vitreous La2Si2O7, reaction Si-O + H2 → Si-H + H-O of one molecule with one Si-O bond, attack on Si with 4 O ligands, at one bond of length 1.59 Å selected for a low TS, leaving O attached to 1 Si and 2 La at 94° and 114° relative to the bond / rev-vdW-DF2 on r2SCAN+rVV10 geometries (remark: not checked against measurements; a learned potential made the glass; the search is unsure in glasses with a metal) / energy of the unreacted molecule adjacent to the bond vs. the isolated molecule and guest-free glass: -0.03 eV
breaking of the In-N bond in a cluster model of InN, InCl2(H2O)-NHIn(OH)2(H2O), on reaction with HCl in the aqueous phase, 3 additional explicit water molecules, 1 M preassociated etchant, incoming ligand binds to the metal first / ωB97M-V/SMD//B3LYP-D4 (remark: this method missed its lab check; the change with temperature is unreliable; the metal has fewer neighbors than in many solids, so may react far more easily than its film; the metal may hold too few waters; ωB97M-V's barriers on metals are below measured ones; forms with a further bridge, which can be much lower, were left out) / ΔG‡ at 80 °C (maximum rise in G from the reactants or any prior minimum): 67.6 kJ mol⁻¹ / log10 of the per-bond transition state theory rate in s⁻¹ at 80 °C with 1 M preformed etchant complex: 2.9
α-Al2O3 (R-3c), La on Al's site next to Zr on Al's site, charge 0, spin 1/2, about C3 symmetry, nucleus: Zr with 6 O at 2.08 to 2.13 Å, part of the defect and with the most spin / HSE / Voronoi spin population of the atom: 0.616 electrons / Ns↑ − Ns↓ in the atom's PAW sphere: 0.055 electrons / spin-up minus spin-down p occupation in the atom's PAW sphere: -0.003 electrons / atomic d spin population ρd (PAW sphere): 0.476 electrons / f-orbital spin population in the atom's PAW sphere: 0.001 electrons
tetragonal strontium titanium oxide (I4/mcm, tetragonal), H interstitial, charge +1, C1 but nearly C2v symmetry, local vibrational mode: the 2nd highest of 2, a bend or wag of H across its bond to O / RPBE at r2SCAN's lattice (remark: the perfect host has unstable modes in r2SCAN) / harmonic frequency ω: 946 cm⁻¹